crystal  case  functional  remark  Hf 4f7/2 XPS peak position on a binding-energy scale zeroed at the adsorbate-free surface's vacuum level and calibrated with one measured line [eV]
clean (-111) face of HfO2 in the monoclinic phase  surface Hf atom (bonded to 6 O, and to O of the adsorbate; 1.3 Å below the adsorbate-free surface's top heavy atom) beside intact adsorbed CO2, at a coverage of 0.76/nm²  PBEsol ΔSCF on r2SCAN+rVV10 geometries  its lab check passed, but had no case like this; its calibration, in a metal, may not carry over; less sure for a transition metal in a compound  21.35
α-cristobalite SiO2(101) with 4.9 Q³ silanols/nm²  Hf atom (in C7H12HfN; bonded to H, N and 5 C, and to O of the surface) of the adsorbed product of the step O-Hf(C5H5)(NMe2)2* + H2 → O-HfH(C5H5)(NMe2)* + HNMe2 (earlier: HfCp(NMe2)3 binds at O-H and loses NMe2 as HNMe2), at a coverage of 0.61/nm²  PBEsol ΔSCF on r2SCAN+rVV10 geometries  its lab check passed, but had no case like this; its calibration, in a metal, may not carry over; the product may have lower forms; less sure for a transition metal in a compound  21.27
(0001)-oriented β-Si3N4 with surface concentrations of 6.0 × 10¹⁴ NH2/cm² and 6.0 × 10¹⁴ NH/cm²  Hf atom (bonded to 4 O, and to N of the surface) of intact adsorbed Hf(OMe)4, at a coverage of 0.67/nm²  HSE06 ΔSCF on r2SCAN+rVV10 geometries  its lab check passed, but had no case like this; its calibration, in a metal, may not carry over; less sure for a transition metal in a compound  20.18